Calculated properties

## amorphous multicomponent oxide with In, Ga and Zn cations in a mole ratio of 2:2:1, O atom (neighbours Ga at 1.81 Å (which has 4 O), Ga at 1.95 Å (5 O), Zn at 2.08 Å (5 O)), no defects, quench #6, broadening = 1 eV, energy calibrated to expt. ZnO peak
r²SCAN with a full core hole results
remark: such values missed their lab check; a learned potential made the glass
oxygen K-edge XAS onset (0.25 Mb cross-section threshold): 532.26 eV
intensity-weighted mean energy of the O K-edge absorption (528–548 eV): 538.58 eV
location of the 1st of 2 maxima in the O K-edge absorption cross-section: 534.5 eV
position of the 2nd of 2 oxygen K-edge absorption peaks: 542.4 eV

## wet-etch reaction in which aqueous OH⁻ breaks the Si-Si bond of silicon modeled as a SiH(SiH3)2-SiH3 cluster, 3 additional explicit H₂O, etchant at 1 mol L⁻¹, associative reaction path
ωB97M-V/C-PCM//B3LYP-D4 results
remark: this method missed its lab check
Gibbs free energy of the first intermediate (adduct) relative to the separated reactants at 25 °C: 30.1 kJ/mol
Gibbs free energy of TS2 (Si–Si bond cleavage) relative to the separated reactants at 25 °C: 48.9 kJ/mol

## 4H-silicon carbide, Si_C–Si_C, 4H structure, net charge +2, Cs-symmetric geometry
HSE06 at r²SCAN's lattice results
average distance between the defect Si atom and 3 neighboring Si atoms: 2.185 Å

## reaction of adsorbed H2O with adsorbed oxygen to form 2 adsorbed OH on Ru(10-15) carrying 8.9 preadsorbed O atoms per nm², 1.35 nm² surface supercell
r²SCAN+rVV10//rev-vdW-DF2 results
remark: not checked against measurements; the layer rearranges into a higher form than its reference, and a lower one may exist; the search may have missed a lower arrangement of the layer
reaction energy with each species adsorbed separately: -0.24 eV

## reaction [Pb(H2O)6]²⁺ + C10H12N2O8⁴⁻ = [Pb(C10H12N2O8)]²⁻ + 6 H2O in water, ligand, in any protonation state: ethylenediaminetetraacetate
r²SCAN-D4/SMD//B3LYP-D4 with 12 explicit outer waters results
remark: the same calculation in ωB97M-V/SMD missed its lab check; the method's mean absolute error on like measurements is 2.9 log units
log₁₀ K_bind (25 °C): 31.9

## decomposition of surface-bound MoI4 to surface-bound MoI3 and I on Mo(110) with 10.7 coadsorbed H atoms per nm², 1.12 nm² surface supercell
optB88-vdW//rev-vdW-DF2 results
remark: the same calculation in rev-vdW-DF2 missed its lab check on clean surfaces' barriers; it may split as it lands; the barrier may be too high, as the path starts above the reactants' lowest state
activation barrier relative to the adsorbed reactant: 0.80 eV

## a Si vacancy near the interface of SiO2 on Si0.75Ge0.25(110) strained to Si, 0.8 Å into the Si0.75Ge0.25 from interface 2, at a site bonded to 1 O + 3 Si
HISS results
remark: one site in one model; includes a wider rearrangement of the stack; not converged with the cell's size; the same calculation in HSE06 missed its lab check
thermodynamic charge-state transition energy (0/-1) from the valence band top of Si0.75Ge0.25: 1.10 eV

## zinc-blende gallium phosphide, Si_Ga–Va_Ga, charge -1, spin 1/2, about C1 symmetry, nucleus: P with 3 Ga at 2.32 to 2.34 Å, 3.6 Å from the atom with the most spin
DD-PBE0 on HSE06 geometries results
∫(ρ↑ − ρ↓) dV over the atom's Voronoi cell: 0.083 electrons

## adsorbate-free W(110) surface, ordered monolayer of the carboxylic acid C8H8O2 (R-COOH → RCOO* + ½ H2, R = benzyl), 4.72 molecules/nm², 2 per cell
r²SCAN+rVV10 on rev-vdW-DF2 geometries results
remark: not checked against measurements; a carboxylate has bent over, and binds through its carbon too
average reaction energy per adsorbate (uncoated surface and gas as reference, negative = favourable): -2.79 eV

## amorphous multicomponent oxide with In, Ga and Zn cations in a mole ratio of 3:1:2, O atom (bonded to 1 In, 1 Ga and 2 Zn; 2.89 Å from the defect) at an O vacancy (charge +2; the missing O was bonded to 1 In, 2 Ga and 1 Zn; nearest metals Zn at 2.2 Å, Ga at 2.3 Å, Ga at 2.4 Å, In at 2.5 Å and Zn at 3.4 Å)
HSE06 on r²SCAN geometries results
remark: such values missed their lab check; a learned potential made the glass
¹⁷O QCC (C_Q): -2.96 MHz

## the gas-phase dissociative electron attachment e⁻ + Co(vtms)(CO)(NO) → Co(vtms)(CO) + NO⁻, vtms: vinyltrimethylsilane
PBE0-D3(BJ)//ωB97X-D3(BJ) results
remark: not checked against measurements
thermodynamic threshold energy at 0 K: 1.76 eV

## non-crystalline In2O3, O atom (bonded to 4 In; 3.06 Å from the defect) at an O vacancy holding two H (charge +2; as one H on metal and a hydroxyl; the missing O was bonded to 4 In; nearest metals In at 2.0 Å, In at 2.3 Å, In at 2.4 Å, In at 2.9 Å and In at 4.0 Å)
HSE06 on r²SCAN geometries results
remark: such values missed their lab check; a learned potential made the glass; the sign means little, as η is near 1
¹⁷O QCC (C_Q): 3.26 MHz

## dissociation of adsorbed CH3C(CH)O into adsorbed CH3CCH and O on Ir(100)
RPBE//rev-vdW-DF2 results
activation barrier relative to the adsorbed reactant: 0.98 eV

## wurtzite GaN (P63mc), interstitial N next to interstitial N, charge 0, C1 symmetry
PBEsol at r²SCAN's lattice results
nitrogen–nitrogen bond distance (shortest in the defect centre): 1.244 Å

## adsorbate-free Cu(110) surface, ordered monolayer of the thiol C4H10S (R-SH → RS* + ½ H2, R = butyl), 5.58 molecules/nm², 1 per cell
rev-vdW-DF2 results
remark: this kind of calculation missed its lab check; without the metal adatoms that real thiolates bind; such tilts were far too large
chain tilt with respect to the substrate normal: 26 deg

## the aqueous oxidation of the Si-Ge bond of Si(GeH3)3-GeH3 (a cluster model of SiGe) by H2SO5, 3 further explicit waters, etchant at 1 mol/L, its parts already together, one-step oxidation
ωB97M-V/C-PCM//B3LYP-D4 results
remark: this method missed its lab check; probably too high, as this functional overestimates saddles with a long O-O bond; ωB97M-V's barriers for Ge and SiGe are far above those from measured etch rates
Gibbs free energy barrier at 25 °C (largest rise from the reactants or any preceding minimum): 152.6 kJ/mol
log10(k_Eyring/s⁻¹) per bond at 25 °C with 1 mol/L pre-associated etchant: -13.9

## the gas-phase ligand exchange Rh(hfac)(CO)2 + Zn(C2H5)2 → Rh(C2H5)(CO)2 + Zn(C2H5)(hfac), hfac: hexafluoroacetylacetonate
ωB97M-V//ωB97X-D3(BJ) results
remark: not checked against measurements
activation enthalpy at 298 K relative to the separated reactants on the singlet surface: 13.0 kJ/mol

## the reaction HfH(cyclo[CCHCHCHCH])Cp(NH)Cl* → Hf(cyclo[CCHCHCHCH])Cp(NH)Cl* + H* on Hf/N-terminated HfN(100)
optB88-vdW//rev-vdW-DF2 results
remark: this method puts whole depositions too far uphill
reaction energy with each species adsorbed separately: 0.72 eV

## chlorinated α-Al2O3(0001) slab with a terminal Cl density of 5.1 nm⁻² and a bridging OH density of 5.1 nm⁻², surface Al atom (bonded to 3 O and Cl, and to N of the adsorbate; 1.9 Å below the adsorbate-free surface's top heavy atom) beside the adsorbed product of the step O-H* + SiH2(NEt2)2 → O-SiH2(NEt2)* + HNEt2, at a coverage of 0.73/nm²
r²SCAN on r²SCAN+rVV10 geometries results
remark: the product may have lower forms
ground-state partial charge on Al from Bader analysis: 2.47 e
net Bader charge of the core-ionized aluminum atom, core-hole charge included: 2.79 e

## InAl7N8 (Cm), Nb on Al's site, an ordered alloy, on the 4b site with 4 N neighbours at a mean 1.90 Å
DD-RSH-CAM results
shortest Nb–N separation, defect charge +2: 1.92 Å
Δr(Nb) from the lattice site, q = +2: 0.05 Å
shortest Nb–N separation, defect charge +1: 1.97 Å
Δr(Nb) from the lattice site, q = +1: 0.12 Å
shortest Nb–N separation, defect charge 0: 2.07 Å
Δr(Nb) from the lattice site, q = 0: 0.23 Å

## GaAlSb2 (P-4m2), point defect Pt_Ga, alloy with an ordered atomic arrangement
HSE06 results
remark: spin-orbit coupling matters here, and is left out; less sure for a partly filled d or f shell; a lower state may be missing
(-1/0) acceptor level above the valence band: 0.47 eV
(-1/0) acceptor level below the conduction band: 0.62 eV

## cubic gallium arsenide, Va_Ga–H_i, charge state -2, C_3v symmetry
PBEsol at r²SCAN's lattice results
H-As bond distance at the defect in the 64-site cell with one k-point: 1.541 Å

## diamond cubic Si (Fd-3m), Ge on Si's site next to Te on Si's site, net spin 0 μB at charge +2 and 1 μB at charge +1
HSE06 results
remark: such values missed their lab check
spectral width of the emission at T = 0 K (e⁻ capture, initial q = +2): 0.07 eV
PL FWHM (0 K, hole capture, initial charge +1): 0.07 eV

## the first transition state in the aqueous cleavage of the Ta-O bond of TaO(OH)2-OTaO(OH)2 (a cluster model of Ta2O5) by HF2⁻, 2 further explicit waters, etchant at 1 mol/L, a path on which the metal first binds the new group; at this point: Ta-F forms and H transfer
B3LYP-D4/C-PCM results
d(Ta–O) for the bond to the leaving group: 1.892 Å
modulus of the imaginary frequency ωi: 203 cm^-1
forming Ta–F bond distance: 2.655 Å
angle between the incoming and leaving groups at the reaction center: 79 deg

## amorphous multicomponent oxide with In, Ga and Zn cations in a mole ratio of 5:1:3, In atom (bonded to 5 O; to 6 O without the defect; 2.17 Å from the defect) at an O vacancy (charge 0; the missing O was bonded to 3 In and 1 Zn; nearest metals Zn at 1.7 Å, In at 2.0 Å, In at 2.2 Å, In at 2.8 Å and Zn at 3.0 Å)
r2SCAN results
remark: such values missed their lab check, which had only other elements; a learned potential made the glass; it may ionize in a larger cell
nuclear quadrupole interaction constant C_Q(¹¹⁵In): 139 MHz
electric field gradient asymmetry parameter: 0.55

## reactant complex of the gas-phase protolysis Ti(N(CH3)2)2Cl2 + N2H4 → Ti(N(CH3)2)(NH2NH)Cl2 + HN(CH3)2, S = 0
ωB97X-D3(BJ) results
interatomic distance R(Ti-N) for the bond cleaved during the reaction: 1.84 Å
MBO of the Ti–N bond that breaks in the reaction: 1.19
interatomic distance R(H-N) for the bond cleaved during the reaction: 1.01 Å
MBO of the H–N bond that breaks in the reaction: 0.95
d(Ti–N) for the bond formed by the reaction: 2.36 Å
Mayer bond order for the titanium–nitrogen bond established in the course of the reaction: 0.34

## baddeleyite (zirconium dioxide), point defect Tc_Zr, charge -1, spin 1, about C1 symmetry, nucleus: Zr with 7 O at 2.05 to 2.27 Å, 3.18 Å from the atom with the most spin
HSE06 results
remark: hardly checked against measurements for such a metal; the isotropic part lacks core polarization
⁹¹Zr anisotropic hyperfine coupling constant b (A∥ = a + 2b): -0.40 MHz

## amorphous multicomponent oxide with In, Ga and Zn cations in a mole ratio of 1:4:1, In atom (bonded to 6 O; 3.21 Å from the defect) at interstitial H (charge -1; as a hydroxyl; nearest metals Ga at 2.5 Å, In at 2.7 Å, In at 2.8 Å, In at 3.2 Å and Ga at 3.2 Å)
r2SCAN results
remark: such values missed their lab check, which had only other elements; a learned potential made the glass; metals trap two of the electrons, and in HSE06 such forms are almost never as stable as charge +1
nuclear quadrupole interaction constant C_Q(¹¹⁵In): 217 MHz
electric field gradient asymmetry parameter: 0.58

## amorphous multicomponent oxide with In, Ga and Zn cations in a mole ratio of 1:3:2, Zn atom (bonded to 4 O; 3.93 Å from the defect) at an O vacancy holding two H (charge +2; as one H on metal and a hydroxyl; the missing O was bonded to 1 Ga and 3 Zn; nearest metals Zn at 1.8 Å, Zn at 1.9 Å, Ga at 2.2 Å, Zn at 2.9 Å and Ga at 3.3 Å)
r2SCAN results
remark: such values missed their lab check; a learned potential made the glass
QCC C_Q for Zn-67: -6.6 MHz
electric field gradient asymmetry parameter: 0.70

## C on O's site with added H near the interface of amorphous Al2O3 on β-Ga2O3(-201), β-Ga2O3, d = 0.8 Å from interface 1
HSE06 results
remark: one site in one model; the defect moves or rebonds away from this site; the passivant doesn't stay bonded at the defect; an unsure charge correction; not checked against measurements
binding energy (positive if bound) relative to interstitial H 4.3 Å into the β-Ga2O3 (Fermi level at the VBM of β-Ga2O3): -0.16 eV
binding energy (positive if bound) relative to interstitial H 4.3 Å into the β-Ga2O3 (Fermi level at mid-gap of β-Ga2O3): -0.16 eV

## gaseous ZnMe(iBu), name: isobutyl(methyl)zinc
CCSD(T)//ωB97X-D3(BJ) results
remark: not checked against measurements
adiabatic ionization energy: 8.40 eV

## Si0.5Ge0.5(100) surface with OH on the Si atom and H on the Ge atom of every dimer, on alternating sides of the dimer row, etch step (*Ge)2(*GeH)Si(OH) + H2O(g) → (*Ge)2Si(OH)2 + *GeH2 (H2O breaking the Si-Ge dimer bond), at the Si atom initially bonded to one O (1.66 Å) and three Ge (2.39, 2.39, 2.46 Å), 2.46 Å bond cleaved, 1.22 nm² surface cell
r²SCAN+rVV10 results
remark: one random arrangement of the alloy
zero-point contribution to the activation barrier measured from the adsorbed reactant: -0.05 eV
ZPE correction to the transition-state energy relative to the separated reactants: 0.06 eV
ZPE correction to the reactant adsorption energy: 0.11 eV
ZPE correction to ΔE_rxn (product relative to separated reactants): 0.00 eV